N at the O site near the SiO₂-on-GaN polar-face interfaces, 6.0 Å into the amorphous SiO2 from interface 2, the N face, (000-1), of GaN against SiO2, at a site bonded to 2 Si
functional: HISS
remark: one site in one model; the same calculation in HSE06 missed its lab check
ε(0/-1) − E_VBM, GaN: 3.37 eV